Calculations on the Langmuir–Hinshelwood step cyclo[C(CCH3)CHCH(O)CHCH](a) + O(a) → cyclo[C(CCH2)CHCH(O)CHCH](a) + OH(a) over Ru(10-11) with r²SCAN+rVV10//rev-vdW-DF2 (remark: not checked against measurements) yield a reaction energy with each species adsorbed separately of 0.14 eV.
With RPBE//rev-vdW-DF2, we obtain for the reaction CH3NC(CH3)NCH2* + O* → CH3NC(CH3)NCH* + OH* on Ir(111) (remark: not checked against measurements) a reaction energy with each species adsorbed separately of 0.36 eV.
Calculations on the ligand transfer F* + AlCl3 → Cl* + AlFCl2, which hands Cl to a top Al atom (originally bonded to 3 O and 3 F) on fluorinated α-Al2O3(0001) with 15.3×10¹⁴ F/cm² (1.37 nm² supercell) with HSE06-D3(BJ)//r²SCAN+rVV10 (remark: not checked against measurements; a surface atom is also pulled from its site) yield a reaction energy from the separated reactants to the adsorbed products, before desorption of 0.77 eV.
Calculations on the etch step (*O)3Si(CH3) + HF(g) + HF(g) → (*O)2SiF(CH3) + *OH + HF(g) (HF breaking the Si-O back bond, with a second HF as the proton's relay) on a-SiO2 with a surface Si-CH3 concentration of 4.1 × 10¹⁴ cm⁻² (initial d(Si-O) = 1.61, 1.64, 1.66 Å and d(Si-C) = 1.84 Å at the reacting Si, 1.66 Å bond broken, cell area 1.45 nm²) with HSE06-D3(BJ)//r²SCAN+rVV10 with a ωB97M-V cluster correction (remark: not checked against measurements; may include the release of crowding strain; one patch of a glass that a learned potential made; one site of one small amorphous model) yield a ΔE (separated reactants → separated products) of -1.58 eV and a reaction energy from separated reactants to adsorbed products of -1.92 eV.
Calculations on the reaction CH3NCH2* → CH3NCH* + H* on Mo(321) with r²SCAN+rVV10//rev-vdW-DF2 (remark: not checked against measurements) yield a reaction energy with each species adsorbed separately of -0.57 eV.
With HSE06-D3(BJ)//r²SCAN+rVV10, we obtain for the reaction CH3* + H* → CH4(g) (recombinative desorption) at two neighbouring top atoms (Si-CH3 and Si-H) on Si(111) with all other surface sites terminated by H (cell area 1.15 nm²) (remark: not checked against measurements; a state with two lone dangling bonds may have a lower, spin-polarized form) a reaction energy ΔE with the products at infinite separation of 2.13 eV, a reaction energy (to the adsorbed products, before desorption) of 1.99 eV and a desorption energy of the gas-phase product of 0.13 eV.
With rev-vdW-DF2//r²SCAN+rVV10, we obtain for the reaction N-H* + IMe → N* and (IMe·H)* (IMe = 1,3-dimethylimidazol-2-ylidene) on amorphous Si3N4 with 4.3×10¹⁴ cm⁻² NH2 and 4.3×10¹⁴ cm⁻² NH (surface cell area 1.16 nm²) (remark: not checked against measurements; its edge-sharing tetrahedra may be unusually reactive; one patch of a glass that a learned potential made; the slab has a lower form) a ΔEr for forming the adsorbed products from the non-interacting reactants of -0.55 eV.
With HSE06-D3(BJ)//r²SCAN+rVV10, we obtain for the reaction GeH3* → GeH* + H2(g) (elimination from an adsorbed fragment; the group's H leaves with one of its own H atoms) at the two atoms of one dimer (Ge-GeH3 and Ge-H) on 2×1-reconstructed Si(001), otherwise H-terminated (2.36 nm² supercell) (remark: not checked against measurements) a reaction energy ΔEr to the isolated products of 1.37 eV, a reaction energy with products still adsorbed of 1.34 eV and a desorption energy of the gaseous product of 0.03 eV.
With RPBE//rev-vdW-DF2, we obtain for the reaction cyclo[C(CHCH3)CCCHCH]* → cyclo[C(CHCH2)CCCHCH]* + H* on Si-terminated NiSi2(111) (remark: not checked against measurements) a reaction energy with each species adsorbed separately of 0.41 eV.
With r²SCAN+rVV10//rev-vdW-DF2, we obtain for *N2O → *N2 + *O over Cu(111) (remark: not checked against measurements) a reaction energy with each species adsorbed separately of -2.28 eV.
Calculations on the reaction Si-CH3 + H2 → Si-H + CH4 of one molecule with one Si-CH3 bond in a-SiCN:H with 39 at.% H (modeled as Si36N22C28H54) (one bond chosen for a low TS, 1.86 Å long, coordination 3 N + 1 C at the attacked Si and 3 H + 1 Si at the leaving C, angles to the bond at that C 109°, 112°, 113°) with rev-vdW-DF2 on r²SCAN+rVV10 geometries (remark: the same calculation in r2SCAN+rVV10 missed its lab check on reaction energies; the glass is a bond-switching model) yield an E(reacted glass) + E(gas-phase by-product) − E(pristine glass) − E(gas-phase reactant) of -0.06 eV.
Calculations on *WOBr3 → *WOBr2 + *Br over W(110) with rev-vdW-DF2 (remark: this method puts whole depositions too far uphill; a bond is so stretched that an adsorbate may be little more than its pieces) yield a reaction energy with each species adsorbed separately of -0.36 eV.
With r²SCAN on r²SCAN+rVV10 geometries, we obtain for the reaction Si-O + H2O → Si-OH + H-O of one molecule with one Si-O bond in HfSiO4 in non-crystalline form (attack at the Si of one SiO4 unit, 1.68 Å bond picked for low final-state energy, leaving O shared by 2 Si with a bridging angle of 130°) (remark: the same calculation in r2SCAN+rVV10 missed its lab check on reaction energies; a learned potential made the glass; other bonds change too; the search is unsure in glasses with a metal) an energy of the product minus that of the free molecule plus the empty glass of -0.77 eV.